DFT results

* monoclinic HfO2(001) hydroxylated to 7.6 bridged OH groups/nm², adsorbed product of the step O-H* + Ti(OiPr)4 → O-Ti(OiPr)3* + iPrOH, 0.95 nm⁻² coverage: r²SCAN on r²SCAN+rVV10 geometries (remark: the product may have lower forms) change in the vacuum energy level from the adsorbate-free to the adsorbate-covered surface -0.74 eV